DFT results

formula & space group & case & measured & theory & remark & theoretical band gap [eV] \\
\hline
orthorhombic Rb$_4$AuI$_3$ & No. 65 & - & - & CAM-B3LYP & - & 6.50 \\
Rb2HfCl4Br2 & I4/m & - & - & evGW0@r2SCAN & - & 6.94 \\
monoclinic Ba$_2$LaNbO$_6$ & No. 12 & - & - & hybrid DFT (HSE06) & - & 4.58 \\
tetragonal ZrCuGa$_2$ & No. 123 & at 1.5 GPa & - & WC & - & 0.00 \\
cubic TiIr$_6$Rh & No. 225 & - & - & hybrid DFT (HSE06) & - & 0.00 \\
NiAlGe & F-43m & - & - & WC & - & 0.00 \\
trigonal Pt$_3$TeSe$_5$ & No. 156 & - & - & HSE06+D3(BJ) & - & 0.00 \\
hexagonal BaNi$_3$Li$_2$ & No. 191 & on the lattice of BaNi3Zn2 & - & hybrid DFT (HSE06) & - & 0.00 \\
rhombohedral Zn$_7$SeTe$_6$ & No. 160 & - & - & r2SCANh & - & 1.76 \\
hcp Zn & P63/mmc & started as Cmcm & band gap = 0 eV (a metal, no gap) & HISS & - & 0.00 \\
hexagonal BaAgSb & No. 194 & - & - & PBE0 & doubtful: the step to a band edge, which was taken from another method's bands, may not hold here & 1.23 \\
delafossite CuAlO2 & R-3m & +2% biaxial strain in the (10-10) plane & - & HISS & - & 4.14 \\
tetragonal Ba$_{10}$CaLa & No. 139 & -2% biaxial strain in the (100) plane & - & DFT (r2SCAN) & - & 0.00 \\
wurtzite cadmium(II) selenide & No. 186 & +2% uniaxial strain along [1-100] & unstrained CdSe (α, P63mc): band gap = 1.74 eV (298 K) & GW (G0W0 from PBEsol) & - & 1.17 \\
stannite CZGS & No. 121 & - & band gap = 2.25 eV (stannite, 300 K, direct) & hybrid DFT (HSE06) & - & 1.70 \\
hexagonal HfTiAg$_4$Al$_2$ & No. 187 & on the lattice of HfTiPd4Al2 & - & hybrid DFT (HSE06) & - & 0.00 \\